formula; symmetry; functional; largest shear thickness coupling k2 [%]; largest clamped film e31f [C/m²]; largest harvesting figure [GPa]
Pb2NbO8Se2Cl; P21; DFT-r2SCAN; 0.9; 0.36; 0.82
HgCd3S4; P-43m; r2SCAN+rVV10 and r2SCAN; 7.3; 0.50; 2.4